crystal; system; functional; result
gaseous Sc(SiH3)Cl2⁻; doublet, anion of: dichloro(silyl)scandium; ωB97X-D3(BJ); "Sc–Si distance 2.800 angstrom; center-to-ligand Sc-Cl separation 2.395 angstrom; Cl–Sc–Cl angle 124 deg; Cl–Sc–Si valence angle 118 deg"
gaseous Sc(SiH3)Cl2⁺; doublet, rearranged, cation of: dichloro(silyl)scandium; ωB97X-D3(BJ); "Sc–Si distance 2.901 angstrom; shortest d(Sc–Cl) 2.253 angstrom"